Task: estimate the ωB97X-D3(BJ) result for the transition state of the gas-phase ligand exchange Mo((CH3)3CN)2Cl2 + SiH3N(CH3)2 → Mo((CH3)3CN)2(N(CH3)2)Cl + SiH3Cl (singlet path).
Answer: imaginary-mode wavenumber (magnitude) 18 cm⁻¹ and net Hirshfeld charge on the first reactant moiety 0.02 e

Task: estimate the DFT-HSE06 result for interstitial oxygen near the interface between amorphous Al2O3 and the underlying amorphous SiO2 (3.4 Å into the amorphous Al2O3 from interface 1, bonded to 1 O + 1 Si at charge +1, bonded to 2 Si at charge -2) (remark: one site in one model; the defect moves or rebonds away from this site).
Answer: spin-only total magnetic moment of the supercell, charge state 0 0.00 μB, nearest-neighbor distance of the O atom, to Si, charge state 0 1.557 Å and atomic charge of O in the intrinsic atomic orbital basis, charge state 0 -0.92 e

Task: estimate the r²SCAN (VASP) result for C_Sb at the (111) intrinsic stacking fault in AlSb in F-43m (charge -1) (remark: not checked against measurements; uncertain by about 0.005 eV from the potential step across the fault).
Answer: dopant segregation energy at the site closest to the fault plane, taken from the side of the polar fault with the lower dopant energy, negative values meaning segregation is favored 0.057 eV and minimum segregation energy over sites near the planar fault, for the side of the polar fault on which the defect has the lower energy, negative if bound to the fault 0.020 eV

Task: estimate the rev-vdW-DF2 result for TaI* → Ta* + I* on Si-terminated TaSi2(10-12) with 15.7 Si/nm² preadsorbed (1.53 nm² cell) (remark: this method missed its lab check on clean surfaces' barriers; the surface itself rearranges; the layer rearranges into a lower form than its reference; an adsorbed state may be short-lived; counts from the reactant's rearranged layer; the top may be too high, as its layer is in a higher form than the reactant's; the layer is metastable).
Answer: reverse activation energy relative to the separately adsorbed products 0.30 eV

Q: What does r²SCAN on r²SCAN+rVV10 geometries give for a surface Al atom (bonded to 2 Al, and to 2 F and N of the adsorbate; 1.4 Å above the adsorbate-free surface's top heavy atom) beside reacted NF3 (split into N (on Al) and 3 × F (on Al)) on bare Al(111) (coverage 0.91 per nm²) (remark: other products may be lower)?
A: The Bader charge on Al in the ground state is 2.09 e and the Bader charge on Al in the core-hole state, including the charge of the hole is 1.57 e.

Q: What does DFT-PBEsol give for the band of the twist of NH2 bonded to Hf and Si (mixed with the rock of NH2 bonded to Hf and Si; the lower in wavenumber of 2 such; one mode per cell) at the reacting site before the step N-H* + N-Hf(NH2)3* → (N)2Hf(NH2)2* + NH3 (earlier: HfCl4 binds at N-H and loses Cl as HCl, then NH3 replaces the grafted group's Cl with NH2, releasing HCl (three times)) on (0001)-oriented β-Si3N4 with 6.0 NH2 and 6.0 NH surface species per nm² (1.5 nm² cell) (remark: such values missed their lab check in r2SCAN+rVV10)?
A: The harmonic frequency ω is 909 cm⁻¹.

Task: estimate the rev-vdW-DF2 result for the reaction Al(iPr-amd)* → Al* + iPr-amd* on Al/Cu-terminated η2-CuAl(001) (axes b < c < a) (iPr-amd: N,N'-diisopropylacetamidinate) (remark: this method puts whole depositions too far uphill).
Answer: ΔE_r (each adsorbed species calculated separately) -0.44 eV

Task: estimate the DFT-r2SCAN result for the point defect Na_W in W in Pm-3n (the lowest of the inequivalent sites) (remark: not checked against measurements).
Answer: solution energy of Na relative to bulk Na 4.33 eV

Task: estimate the r²SCAN on HSE06 geometries result for the (Nb_Zr–Mg_Zr) defect complex in monoclinic ZrO2 in P2_1/c (charge -2, spin 1/2, about C1 symmetry, nucleus: O with 1 Nb at 2.00 Å, 1 Zr at 2.00 Å and 1 Mg at 2.04 Å, 2.0 Å from the atom with the most spin) (remark: in a test radical the isotropic part was over 25% off the all-electron value).
Answer: ¹⁷O hyperfine coupling (A_xx + A_yy + A_zz)/3 1.49 MHz and anisotropic part b of the ¹⁷O hyperfine interaction (A∥ = a_iso + 2b) -2.08 MHz

Q: What does B2GP-PLYP-D3(BJ)//ωB97X-D3(BJ) give for the gas-phase dissociation ScCp2H → ScCp2 + H (remark: not checked against measurements)?
A: The bond strength (BDE, 0 K) is 2.92 eV.

Task: estimate the rev-vdW-DF2 result for solid Ti(C18H15As)2Cl4 (C18H15As has SMILES c1ccc([As](c2ccccc2)c2ccccc2)cc1) (molecular crystal, space group P-1, 1 formula unit per primitive cell, an ordered model of a disordered crystal) (remark: this method missed its lab check on differences between like compounds; this functional's sublimation energies depend on the pseudopotentials).
Answer: static sublimation energy without vibrational contributions 250.3 kJ/mol, subl. enthalpy (298 K) 246.5 kJ/mol, negative of the intermolecular contribution to the lattice energy (−U_inter) 256.3 kJ/mol and single-molecule energy change on optimisation in vacuo from the solid-state geometry -6.0 kJ/mol

Q: What does DFT-r2SCAN give for an O atom (bonded to 2 In and 1 Ga; 3.27 Å from the defect) at an O vacancy (charge +2; the missing O was bonded to 3 In and 1 Ga; nearest metals In at 2.1 Å, Ga at 2.4 Å, In at 2.5 Å, In at 2.7 Å and Ga at 3.3 Å) in a-InGaO (In:Ga = 3:1) (remark: not checked against measurements; a learned potential made the glass; without the cell's charged background, about 0.2 eV higher per unit of positive charge; with the core hole its sign may differ)?
A: The initial-state O 1s core-level binding energy shift relative to the O average in the defect-free film is 0.26 eV and the initial-state contribution to the O 1s binding energy shift, referenced to the same atom with no defect present is 0.21 eV.